Q: What does r²SCAN give for a (001) slab of orthorhombic hafnium nitride (Hf3N4) (space group Cmcm) (remark: may be polar)?
A: The surface energy σ is 1.90 J/m2.

Task: estimate the r²SCAN result for trigonal calcium palladium carbide (Ca4Pd3C12) (space group P-3m1).
Answer: crystallographic density Dx 3.94 g/cm^3, decomposition energy ΔEd (compound minus competing phases) 31 meV atom⁻¹, cohesion energy 6.13 eV atom⁻¹ and DOS at the Fermi level 0.33 per eV per atom

Task: estimate the r²SCAN result for a neutral In vacancy in Sc3IrIn5 (space group P-62m) (In-rich).
Answer: formation energy 1.51 eV

Q: What does r²SCAN give for the (111) surface of TiPt2Zn (space group P4/mmm)?
A: The surface energy σ is 1.26 J/m2.

Task: estimate the r²SCAN+U result for cubic Ni6TeO8 (space group Fm-3m).
Answer: bulk modulus K 158 GPa

Task: estimate the r²SCAN result for trigonal HfGe2O6 (space group P-31m).
Answer: crystallographic density Dx 7.50 g/cm^3 and cohesion energy 5.93 eV atom⁻¹

Task: estimate the r²SCAN result for triclinic Mn2Co11Pt7 intermetallic (space group P-1).
Answer: G 82 GPa and Young's modulus E 217 GPa

Task: estimate the r²SCAN result for trigonal ScZr3C3Cl2 (space group P3m1).
Answer: G 39 GPa and Young's modulus E 97 GPa

Q: What does r²SCAN give for tetragonal hafnium zirconium nitride (Hf2ZrN4) (space group I-42d)?
A: The magnetic moment per atom is 0.00 Bohr magnetons per atom.

Q: What does r²SCAN+rVV10 give for monoclinic KBi2 intermetallic (space group P21/m)?
A: The enthalpy of formation is -0.28 eV atom⁻¹.

Q: What does r²SCAN give for monoclinic nickel zirconium nitride (NiZr2N3) (space group P21/m) (remark: the magnetic order is undecided)?
A: The magnetic moment per atom is 0.17 Bohr magnetons per atom.

Q: What does r²SCAN give for rhombohedral zirconium indium carbide (Zr6In2C5) (space group R-3m)?
A: The enthalpy of formation is -0.86 eV atom⁻¹.